According to r²SCAN, Sc2InSn (space group P4/mmm) has a dip position in the reflection spectrum of 610 nm and a reflectance at the dip of 47 %.

According to r2SCAN+rVV10, La2C (space group R-3m) has a dip position in the reflection spectrum of 420 nm and a reflectance at the dip of 42 %.

At the r²SCAN level, Ba2NiSn6 (space group P-3m1) shows a dip position in the reflection spectrum of 520 nm and a reflectance at the dip of 51 %.

According to r²SCAN, Y6CuAu5 (space group Cmmm) has a dip position in the reflection spectrum of 430 nm and a reflectance at the dip of 30 %.

At the r²SCAN level, LaScAgIn (space group F-43m) shows a dip position in the reflection spectrum of 600 nm and a reflectance at the dip of 40 %.

According to r²SCAN, YMg4Ir (space group Pmma) has a dip position in the reflection spectrum of 450 nm and a reflectance at the dip of 50 %.

At the r²SCAN level, Sc2NbRu3 (space group Cmmm) shows a dip position in the reflection spectrum of 400 nm and a reflectance at the dip of 52 %.

At the r²SCAN level, HfNbIr6 (space group P4/mmm) shows a dip position in the reflection spectrum of 740 nm and a reflectance at the dip of 49 %.

At the r²SCAN level, Hf2MoZn2 (space group Cmmm) shows a dip position in the reflection spectrum of 620 nm and a reflectance at the dip of 41 %.

At the r²SCAN level, Sc6MgSb2 (space group P-62m) shows a dip position in the reflection spectrum of 480 nm and a reflectance at the dip of 37 %.

According to r²SCAN, BaSr3Ag (space group Pm-3m) has a dip position in the reflection spectrum of 450 nm and a reflectance at the dip of 43 %.

According to r²SCAN, CaPd2PtB (space group P4mm) has a dip position in the reflection spectrum of 650 nm and a reflectance at the dip of 52 %.

At the r²SCAN level, BaAg2InSn (space group Imm2) shows a dip position in the reflection spectrum of 670 nm and a reflectance at the dip of 47 %.

According to r²SCAN, BaCu5As3 (space group Cmcm) has a dip position in the reflection spectrum of 750 nm and a reflectance at the dip of 32 %.

At the r²SCAN level, Ba2AgIn (space group P4/mmm) shows a dip position in the reflection spectrum of 650 nm and a reflectance at the dip of 45 %.

According to r²SCAN, CeMgZn2 (space group Fm-3m) has a dip position in the reflection spectrum of 460 nm and a reflectance at the dip of 44 %.

At the r²SCAN level, CuPd4Se8 (space group F-43m) shows a dip position in the reflection spectrum of 460 nm and a reflectance at the dip of 53 %.

According to r²SCAN, LaScPt2Cu (space group I-4m2) has a dip position in the reflection spectrum of 480 nm and a reflectance at the dip of 38 %.

At the r²SCAN level, BaAu3Si (space group R3m) shows a dip position in the reflection spectrum of 510 nm and a reflectance at the dip of 34 %.

At the r2SCAN+rVV10 level, MnPdTe2 (space group R3m) shows a dip position in the reflection spectrum of 410 nm and a reflectance at the dip of 21 %.

At the r²SCAN level, Sc2MgIr2 (space group Immm) shows a dip position in the reflection spectrum of 460 nm and a reflectance at the dip of 46 %.

According to r2SCAN+rVV10, La6Ge2PTe3 (space group C2/m) has a dip position in the reflection spectrum of 630 nm and a reflectance at the dip of 28 %.

At the r²SCAN level, Y2Ga2Sn (space group Cmmm) shows a dip position in the reflection spectrum of 500 nm and a reflectance at the dip of 46 %.

At the r²SCAN level, Ru5GeSi4 (space group P4/mmm) shows a dip position in the reflection spectrum of 660 nm and a reflectance at the dip of 40 %.